We ran r²SCAN on VMo2N4 [P21212] and found that its volume is 10.4 Å³ per atom. When TiNi6Si [P4/mmm] is calculated with r²SCAN, the magnetic moment is 0.00 μB per atom. When V6Fe3B [Cmcm] (double counting: fixed, bands: r2scan, kelvin: 600) is calculated with r²SCAN+DMFT at 600 K with a fixed double counting, paramagnetic, the paramagnet's gap by DMFT is 0.0 eV, the paramagnet's largest lasting local moment along one axis by DMFT is 1.01 μB and the largest instantaneous local moment along one axis by DMFT is 1.98 μB. When Sn3Se7 [P-3m1] is calculated with r²SCAN+rVV10, the density is 5.78 g/cm³, the energy above competing phases is 21 meV/atom and the cohesive energy is 3.31 eV/atom. We ran r²SCAN+rVV10 on MgHfO2(OH)2 [P21/c] and found that its shear modulus is 93 GPa and its Young's modulus is 232 GPa. When LaRhB [Cmmm] is calculated with r²SCAN, the volume is 18.2 Å³ per atom. When Co2PtCu2 [Pmma] is calculated with r²SCAN, the volume is 12.1 Å³ per atom. We ran r²SCAN+rVV10 on BiSc2Se5 [C2/m] and found that its volume is 27.5 Å³ per atom. When a (01-15)-oriented Zr2Nb4Mn7 surface [R-3m] is calculated with r²SCAN, the surface energy is 2.29 J/m². When La2Er2Mg2InAl [P4mm] is calculated with r²SCAN, the formation energy is -0.35 eV per atom. When MgSn5N4 [P2/m] is calculated with r²SCAN+rVV10, the formation energy is 0.06 eV per atom. When PdGaF7 [P21/c] is calculated with r²SCAN+rVV10, the formation energy is -2.06 eV per atom. We ran r²SCAN on Cu2NiIn [R3m] (nonmagnetic calculation) and found that its density is 9.18 g/cm³, its cohesive energy is 3.74 eV/atom and its states at Fermi level is 0.49 per eV per atom. When NdZr3Ta2 [P4/mmm] is calculated with r²SCAN, the density is 9.24 g/cm³, the energy above competing phases is 232 meV/atom and the states at Fermi level is 1.47 per eV per atom. We ran r²SCAN on Zr3Ti2Mn3 [Cm] and found that its magnetic moment is 0.08 μB per atom. When Ni6SiB [Pmc21] is calculated with r²SCAN, the bulk modulus is 222 GPa. We ran PBEsol+DMFT at 600 K with a fixed double counting, paramagnetic on NiPt2Cd [P4/mmm] (double counting: fixed, kelvin: 600) and found that its paramagnet's gap by DMFT is 0.0 eV, its mass enhancement by DMFT is 1.90, its electronic heat capacity coefficient γ by DMFT, per formula unit is 24.5 mJ/(mol K²), its paramagnet's largest lasting local moment along one axis by DMFT is 0.50 μB and its largest instantaneous local moment along one axis by DMFT is 1.04 μB. We ran r²SCAN+rVV10 on Bi2S5 [P-1] and found that its formation energy is -0.29 eV per atom. When InGaSnGe2Te [Pmma] is calculated with r²SCAN+rVV10, the bulk modulus is 51 GPa. When AuAlSi2 [Cmc21] is calculated with r²SCAN, the density is 6.15 g/cm³, the energy above competing phases is 52 meV/atom, the cohesive energy is 4.24 eV/atom and the states at Fermi level is 0.10 per eV per atom. When GaTiSbO6 [Pbcn] is calculated with r²SCAN+rVV10, the formation energy is -2.35 eV per atom. We ran r²SCAN on Ta2B (ditantalum boride) [I4/mcm] and found that its computed band gap is 0.00 eV. As measured, it has a band gap of 0 eV (C16 (Al2Cu type), a metal, no gap). When Zr6AlGe [P21/m] is calculated with r²SCAN, the computed band gap is 0.00 eV. When BaCa2MnPHF4 [R3m] is calculated with HSE, the magnetic moment is 0.00 μB per atom.